When cubic Mo3Ru (Pm-3n) is calculated with DFT (r2SCAN), the ε_2 at 3 eV excluding the intraband (Drude) term is 25 and the ε_2 at 5 eV excluding the intraband (Drude) term is 15.
When La3AlVSe7 (P63) is calculated with r2SCAN+rVV10, the calculated bandgap is 1.59 eV.
We ran DFT (r2SCAN) on tetragonal CuRh3 (I4/mmm) and found that its calculated bandgap is 0.00 eV.
We ran DFT (r2SCAN) on orthorhombic IrNb5 (Cmmm) and found that its product of resistivity and electron mean free path along the least favourable axis is 9.58 ×10⁻¹⁶ Ω m².
When Pd14GaAl (P4/mmm) is calculated with DFT (r2SCAN), the unscreened Drude plasma energy is 4.91 eV, the minimum Drude plasma frequency over polarization directions is 4.50 eV, the plasmonic figure of merit −ε′/ε″ at 633 nm is 0.69, the total solar absorptance of an opaque surface is 30 %, the daylight transmission at 10 nm thickness is 25 % and the width of the photon-energy range with hyperbolic dispersion is 0.00 eV.
When LaPd2BiSb (P4/nmm) is calculated with DFT (r2SCAN), the density of states at the Fermi energy is 0.50 per eV per atom.
When Pb2FePuO8 (Cmmm) is calculated with r2SCAN shifted to the HSE06 gap, the refractive index in the long-wavelength limit is 2.35, the optical permittivity ε_opt is 5.51, the index of refraction n for 589 nm light is 2.50, the birefringence in the long-wavelength limit is 0.240, the double refraction for 589 nm light is 0.278 and the direct optical absorption onset E_onset at 1 μm⁻¹ is 2.64 eV.
When tetragonal HfNi9Sn2 (P4/mmm) is calculated with DFT (r2SCAN), the width of the photon-energy range with hyperbolic dispersion is 0.00 eV and the mean imaginary dielectric constant ε₂ due to interband transitions at wavelengths of 800 to 2500 nm is 55.
We ran DFT (r2SCAN) on WMn2B4 (Immm) and found that its principal EFG component V_zz at the W site is 9.64 ×10²¹ V/m², its EFG asymmetry (W) is 0.14, its principal EFG component V_zz at the Mn site is -1.65 ×10²¹ V/m², its EFG asymmetry (Mn) is 0.28, its absolute value of the nuclear quadrupole coupling constant of manganese is 13.2 MHz and its frequency of the uppermost Mn NQR line is 3.89 MHz.
We ran DFT (r2SCAN) on hexagonal Ni4PtSn (P6/mmm) and found that its plasma energy is 4.66 eV, its RMS Fermi velocity is 2.95 ×10⁵ m/s, its electrical resistivity times electron MFP is 8.71 ×10⁻¹⁶ Ω m², its lowest plasma frequency ω_p is 4.53 eV, its ω_p,max is 4.72 eV and its resistivity–mean free path product along the best axis is 8.32 ×10⁻¹⁶ Ω m².
We ran r2SCAN+rVV10 shifted to the HSE06 gap on rhombohedral Cl20Cs3MnZr7 (R-3c) and found that its refractive index in the long-wavelength limit is 2.12, its optical permittivity ε_opt is 4.51, its index of refraction n for 589 nm light is 2.27, its birefringence in the long-wavelength limit is 0.015, its double refraction for 589 nm light is 0.016 and its direct optical absorption onset E_onset at 1 μm⁻¹ is 2.63 eV.
We ran r2SCAN + SOC on triclinic C11H9BrCl2O2 (P-1) and found that its r2SCAN+SOC band gap is 2.79 eV.